G0W0 from r2SCAN predicts that Be2AlPN4 (Pmn21) has a calculated difference between the direct and fundamental G0W0 band gaps without excitonic effects of 0.14 eV. G0W0 from r2SCAN predicts that tetragonal silica (I-42d, tetragonal) has a calculated difference between the direct and fundamental G0W0 band gaps without excitonic effects of 0.00 eV. G0W0 from r2SCAN predicts that monoclinic SnNbO₃F (P2₁/c, monoclinic) has a calculated difference between the direct and fundamental G0W0 band gaps without excitonic effects of 0.13 eV. G0W0 from r2SCAN predicts that monoclinic Rb₃K(BF₄)₄ (Pm, monoclinic) has a calculated difference between the direct and fundamental G0W0 band gaps without excitonic effects of 0.00 eV.